When C on Si's site with added H near the interface of nitrided SiO2 on 4H-SiC(11-20) (4H-SiC side, 0.9 Å from interface no. 1) is calculated with HSE06 (remark: one site in one model; the passivant doesn't stay bonded at the defect; not checked against measurements), the reaction energy ΔE for passivation with H2 molecules as the atom reservoir (ΔE < 0 if exothermic, EF at midgap in 4H-SiC) is -1.05 eV.
We ran HSE06 on a Si dangling bond (backed by two Si and one Ge) with added H near the interface of nitrided SiO2 on Si0.75Ge0.25(110) strained to Si (in the Si0.75Ge0.25, 0.7 Å away from interface 1) (remark: one site in one model; a lower structure may be missing; this method missed its lab check) and found that its passivation energy ΔE_pass w.r.t. molecular H2 at EF − E_VBM = Eg/2 in Si0.75Ge0.25 (< 0 if exothermic) is -1.16 eV.
When C on O's site with added H near the interface of amorphous Al2O3 on β-Ga2O3(-201) (3.4 Å into the β-Ga2O3 from interface 1) is calculated with HSE06 (remark: one site in one model; includes a wider rearrangement of the stack; an unsure charge correction; its depth differs with its charge; the passivant doesn't stay bonded at the defect; not checked against measurements), the passivation reaction energy (negative if exothermic) exchanging atoms with H2 molecules (Fermi level at mid-gap of β-Ga2O3) is -0.39 eV.
When N on O's site with added H near the interface of amorphous SiO2 on amorphous InGaZnO4 (6.3 Å into the amorphous InGaZnO4 from interface 2) is calculated with r²SCAN (remark: one site in one model; includes a wider rearrangement of the stack; an unsure charge correction; its depth differs with its charge; the passivant doesn't stay bonded at the defect; not checked against measurements), the defect passivation energy, H2 molecule reference, mid-gap Fermi level of amorphous InGaZnO4 (negative = energy released) is -1.73 eV.
We ran HISS on C on N's site with added H near the interface of pseudomorphic Al0.25Ga0.75N on GaN(0001) (3.6 Å into the Al0.25Ga0.75N from interface 1, the Ga face, (0001), of GaN against Al0.25Ga0.75N) (remark: one site in one model; not checked against measurements) and found that its passivation energy ΔE_pass w.r.t. molecular H2 at EF − E_VBM = Eg/2 in GaN (< 0 if exothermic) is -0.48 eV.
We ran HISS on an O vacancy with added 2 H near the interface of Si4O5N2 on Si(001) (4.7 Å into the amorphous Si4O5N2 from interface 1) (remark: one site in one model; the defect moves or rebonds away from this site; its rebonding leaves an atom further out short of a bond; its depth differs with its charge; not checked against measurements) and found that its reaction energy ΔE for passivation with a reservoir of H2 molecules (Fermi level in the middle of the silicon band gap, negative when exothermic) is -3.00 eV.
We ran HISS on N replacing O, plus added H, near the interface of an amorphous HfO2 layer on amorphous In2O3 (0.6 Å into the a-In2O3 from interface 1) (remark: one site in one model; includes a wider rearrangement of the stack; a lower state of another sort isn't counted; the passivant doesn't stay bonded at the defect; an unsure charge correction; its depth differs with its charge; not checked against measurements) and found that its defect passivation energy, H2 molecule reference, mid-gap Fermi level of amorphous In2O3 (negative = energy released) is -2.29 eV.
We ran HISS on a Si dangling bond (backed by two Si and one Ge) with added H near the interface of SiO2 on Si0.5Ge0.5(001) strained to Si (in the Si0.5Ge0.5, 0.8 Å away from interface 2) (remark: one site in one model; a lower structure may be missing; the same calculation in HSE06 missed its lab check) and found that its passivation energy ΔE_pass w.r.t. molecular H2 at EF − E_VBM = Eg/2 in Si0.5Ge0.5 (< 0 if exothermic) is -1.18 eV.
We ran r²SCAN on an O dangling bond (backed by one Si) with added H near the interface of SiO2 on Si(001) under 1.5% biaxial tension (5.4 Å into the a-SiO2 from interface 1) (remark: one site in one model; a lower structure may be missing; the same calculation in HSE06 missed its lab check) and found that its reaction energy ΔE for passivation with a reservoir of H2 molecules (Fermi level in the middle of the silicon band gap, negative when exothermic) is -2.27 eV.